Calculated properties

## silicon diselenide [I4̄2d, No. 122]
GW (G0W0 from HSE06) results
calculated Eg: 3.98 eV
lab value: SiSe2 (phase not stated): band gap = 2.4 eV

## Y₂Ga₂AlN₅ [R3m, No. 160]
HSE06 results
calculated lowest direct bandgap: 2.686 eV

## Nb₃Ru [Fm3̄m, No. 225], under 10 GPa pressure
OFR2 results
mean atomic volume: 15.7 Å³ per atom

## Sc4Au3Al [R-3m], at 3 GPa
r2SCAN results
DOS within ~0.2 eV of EF: 0.617 states/eV per atom

## Li₂SnPbSe₃ [Cm, No. 8]
HSE06 results
average distance d_avg from Sn to the 5 nearest atoms: 2.970 angstrom
average distance d_avg from Pb to the 5 nearest atoms: 3.041 angstrom

## BaAgGa [P4/nmm, No. 129]
PBEsol results
heat of formation: -0.31 eV per atom

## MgHg₂Zn₃Te₆ [P3m1, No. 156]
MACE-MPA-0+D3(BJ) (machine-learned potential) results
lowest optical phonon frequency at Γ (imaginary shown as negative): 17.56 cm^-1

## InGaAlSb₃ [P3m1, No. 156]
r2SCAN results
remark: doubtful: the gap is so narrow that the bands may be inverted
hole effective mass mh* harmonically averaged over directions: 0.066 m₀

## Ag2AuIn [P4/mmm]
PBEsol results
heat of formation: -0.11 eV per atom

## GeSSe [P2₁/c, No. 14]
r²SCAN+D3(BJ) results
maximum zone-centre phonon frequency ω_max of the modelled cell: 423.1 cm^-1

## MoAlSb [I4mm, No. 107]
HSE06 results
DOS within ~0.2 eV of EF: 0.051 states/eV per atom

## TiMo₂TaSi₄ [Pmm2, No. 25], -1.5% [010] uniaxial strain
LAK results
DOS within ~0.2 eV of EF: 0.436 states/eV per atom

## YGaN2 [I-42d]
r2SCAN results
calculated lowest direct bandgap: 2.997 eV

## NbNi₂Si₂ [I4/mmm, No. 139]
BLYP results
heat of formation: -0.39 eV per atom

## Ti₂MoAl₅ [Pmmm, No. 47]
HSE12s results
mean atomic volume: 15.4 Å³ per atom

## In₅GaP₄As₂ [P1, No. 1]
PET-OMAD-S+D3(BJ) (machine-learned potential) results
polycrystalline shear modulus in the Voigt-Reuss-Hill approximation: 29.83 GPa
modulus of elasticity (Hill average): 78.02 GPa
maximum zone-centre phonon frequency ω_max of the modelled cell: 341.3 cm^-1
excess enthalpy over a mechanical mixture of C222 Ga₃P₂As and C222 In₃P₂As: 7.122 meV/atom
polycrystalline Poisson's ratio ν (Hill average): 0.308
empirically estimated Vickers hardness: 4.504 GPa